| compound | symmetry | case | theory | result |
|---|---|---|---|---|
| Mg2Si2As3P | #5 | sodium atom occupying a magnesium lattice site (NaMg) | the study of a defect (r2SCAN, against HSE06's band edges, with one trapped carrier's self-interaction removed) | defect's formation energy in mid-gap, under the growth that favours it 0.95 eV |
| InS | #58 | nickel atom occupying an indium lattice site (NiIn) | the study of a defect (r2SCAN, against HSE06's band edges) | defect's formation energy in mid-gap, under the growth that favours it 1.72 eV |
| Ga3AlN4 | #8 | antimony atom occupying an aluminum lattice site (SbAl) | the study of a defect (r2SCAN, against HSE06's band edges) | defect's formation energy in mid-gap, under the growth that favours it 3.29 eV |
| BiTaO4 | Pnna | Cr on Bi's site | the study of a defect (r2SCAN, against HSE06's band edges) | defect's formation energy in mid-gap, under the growth that favours it 1.78 eV |
| Al2CS | #122 | zinc atom occupying an aluminum lattice site (ZnAl) | the study of a defect (r2SCAN, against HSE06's band edges) | defect's formation energy in mid-gap, under the growth that favours it 1.92 eV |
| Mg2CdZn2Te5 | #119 | copper atom occupying a zinc lattice site (CuZn) | the study of a defect (r2SCAN+rVV10, against HSE06's band edges, with one trapped carrier's self-interaction removed) | defect's formation energy in mid-gap, under the growth that favours it 0.09 eV; defect's formation energy in mid-gap on its cheapest site, under the growth that favours it 0.09 eV |
| In2SbAs | #115 | zinc atom occupying an indium lattice site (ZnIn) | the study of a defect (r2SCAN+rVV10, against HSE06's band edges) | defect's formation energy in mid-gap, under the growth that favours it 0.35 eV |
| Si2Se | #63 | bromine interstitial (Br_i) | the study of a defect (r2SCAN+rVV10, against HSE06's band edges) | defect's formation energy in mid-gap, under the growth that favours it 2.67 eV; interstitial's formation energy in mid-gap, from its element 1.56 eV |
| Zr3TiO8 | #121 | cobalt interstitial (Co_i) | the study of a defect (r2SCAN, against HSE06's band edges) | defect's formation energy in mid-gap, under the growth that favours it 1.21 eV; interstitial's formation energy in mid-gap, from its element 1.21 eV |
| MgHgSeS | #160 | cadmium interstitial (Cd_i) | the study of a defect (r2SCAN+rVV10, against HSE06's band edges) | defect's formation energy in mid-gap, under the growth that favours it 1.34 eV; interstitial's formation energy in mid-gap, from its element 0.39 eV |
| BaGe4O9 | #150 | chromium atom occupying a germanium lattice site (CrGe) | the study of a defect (r2SCAN, against HSE06's band edges) | defect's formation energy in mid-gap, under the growth that favours it 0.67 eV |
| beta-InSe | P63/mmc | Ti on Se's site | the study of a defect (r2SCAN+rVV10, against HSE06's band edges) | defect's formation energy in mid-gap, under the growth that favours it 3.05 eV |
| GeSiO4 | #152 | boron atom occupying a germanium lattice site (BGe) | the study of a defect (r2SCAN, against HSE06's band edges, with one trapped carrier's self-interaction removed) | defect's formation energy in mid-gap, under the growth that favours it 1.06 eV |
| Ag3PS4 | Pmn21 | Au on Ag's site | the study of a defect (r2SCAN, against HSE06's band edges) | defect's formation energy in mid-gap, under the growth that favours it 0.13 eV |
| Al4SnO7 | #31 | lithium atom occupying a tin lattice site (LiSn) | the study of a defect (r2SCAN, against HSE06's band edges, with one trapped carrier's self-interaction removed) | defect's formation energy in mid-gap, under the growth that favours it 1.08 eV |
| hexagonal BaAl2O4 | #173 | lithium interstitial (Li_i) | the study of a defect (r2SCAN, against HSE06's band edges) | defect's formation energy in mid-gap, under the growth that favours it -1.20 eV; interstitial's formation energy in mid-gap, from its element -1.55 eV |